Task: estimate the DD-RSH-CAM result for a La<sub>Al</sub> center in rhombohedral aluminum trifluoride (remark: less sure for a partly filled d or f shell; the host's gap may be too wide).
Answer: transition level ε(+1/0) measured from the VBM 3.81 eV and transition level ε(+1/0) measured down from the CBM 11.70 eV